Computed values

compound; space group; system; method; remark; result
Pd3Ag; Cmmm; -; HISS; -; "density of states within about 0.2 eV of the Fermi level 0.668 states/eV per atom; mean Fermi velocity 4.706 10⁵ m/s"
BaPdAgIn; R3m; -; PBEsol; -; "density of states within about 0.2 eV of the Fermi level 0.573 states/eV per atom; mean Fermi velocity 5.567 10⁵ m/s; shear modulus (Hill average) 20.51 GPa; Young's modulus (Hill average) 53.90 GPa; elastic constant C11 103.7 GPa; elastic constant C12 51.70 GPa"
GaCl2Br; C2/m; external pressure of 6 GPa; PBEsol+D3(BJ); -; volume 22.3 Å³/atom
Ca2Mg3Au; R-3m; -; r2SCAN; -; phonon-limited resistivity at 300 K 14.2 μΩ cm
Zr3S2Se4; P3m1; -; rVV10; -; "elastic constant C13 11.72 GPa; elastic constant C33 43.57 GPa; elastic constant C44 10.57 GPa; Poisson's ratio (Hill average) 0.242"
Ba4Po3S; Pm-3m; -; r2SCAN; without LO-TO splitting; highest zone-center phonon frequency 109 cm-1
MgZnSi; F-43m; same cell size and shape as MgZnGa; HSE06; -; computed band gap 0.00 eV
Ta2NbSi; Ama2; +0.5% isotropic strain within the (010) plane; HSE03+SOC; -; volume 16.6 Å³/atom